## Fe2RuI8 (C2/m)
r2SCAN+U+rVV10 results
mh* along c: 2.0 m0
effective mass of holes in the b direction: 2.4 m0

## trigonal NbO6SrV (P3)
DFT-r2SCAN results
electric field gradient (EFG) Vzz at strontium nuclei: -3.16 ×10²¹ V/m²
(Vxx − Vyy)/Vzz at the Sr site: 0.00
magnitude of CQ(Sr): 23.3 MHz
maximum strontium nuclear quadrupole resonance (NQR) frequency: 3.89 MHz
electric field gradient (EFG) Vzz at niobium nuclei: 7.87 ×10²¹ V/m²
(Vxx − Vyy)/Vzz at the Nb site: 0.00

## orthorhombic Mo5Sc (Cmmm)
DFT-r2SCAN results
D(EF): 0.52 per eV per atom

## TaNbPt14 (P4/mmm)
DFT-r2SCAN results
Ta 5d contribution to N(EF) in states per eV per Ta atom: 0.30
Nb 4d contribution to N(EF) in states per eV per Nb atom: 0.38
Pt 5d contribution to N(EF) in states per eV per Pt atom: 0.78

## monoclinic AtLiO6Sr2 (C2/m)
DFT-r2SCAN results
density-of-states mass of conduction electrons: 0.79 m0
effective density of states for electrons at T = 300 K: 1.8e+19 cm^-3
energy offset of the second conduction band from the first: 4.41 eV
effective mass of holes: 2.3 m0
density of states effective mass of holes: 6.9 m0
effective density of states at the valence band edge at 300 K: 4.5e+20 cm^-3

## tetragonal AgNVZr2 (P4/mmm)
DFT-r2SCAN results
imaginary dielectric function ε2 (interband only) at 0.5 eV: 18
imaginary dielectric function ε2 (interband only) at 0.75 eV: 37
imaginary dielectric function ε2 (interband only) at 1 eV: 29
imaginary dielectric function ε2 (interband only) at 1.25 eV: 20
imaginary dielectric function ε2 (interband only) at 1.5 eV: 19
imaginary dielectric function ε2 (interband only) at 2 eV: 21

## monoclinic I3O9Y (P21/c)
DFT-r2SCAN results
minimum iodine–oxygen bond distance d_min: 1.79 Å
minimum yttrium–oxygen bond distance d_min: 2.24 Å

## Ba2CaSnSe4 (P2/m)
r2SCAN+rVV10 shifted to the HSE06 gap results
real part of the refractive index at 589 nm with the electric field 3° off the a axis: 2.82
refractive index at 589 nm nearly normal to the ab plane: 2.88
refractive index at 589 nm for light polarized along b: 2.89

## monoclinic Mn2NiTe4 (C2/m)
DFT-r2SCAN results
average volume per atom: 23.7 Å^3/atom

## Y5Pt6 (Cmmm)
DFT-r2SCAN results
wavelength at the reflectance minimum: 660 nm
reflectance at the local minimum of the reflection spectrum: 42 %

## tetragonal GeHoTi (P4/nmm)
DFT-r2SCAN results
wavelength at the reflectance minimum: 720 nm
reflectance at the local minimum of the reflection spectrum: 41 %

## cubic Al16Ru7Sc6 (Fm-3m)
DFT-r2SCAN results
mean Bader atomic volume of scandium: 12.8 Å³
mean Bader atomic volume of ruthenium: 35.0 Å³
mean Bader atomic volume of aluminum: 9.1 Å³